DFT results

Formula & Case & Method & Remark & ²H quadrupole coupling constant C_Q [MHz] & EFG asymmetry parameter η \\
\hline
low-density amorphous structure of InGaZnO$_4$ at 4.75 grams per cubic centimetre & H atom (neighbours Ga at 1.53 Å (which has 3 O); nearest O at 2.40 and 2.64 Å) at interstitial H (charge -1; as H on metal; nearest metals Ga at 1.5 Å, In at 3.0 Å, Ga at 3.2 Å, Ga at 3.4 Å and Ga at 3.5 Å) & HSE06 on r2SCAN geometries & such values missed their lab check, which had only other elements; a learned potential made the glass; usually not the lowest form at this charge & 0.077 & 0.04 \\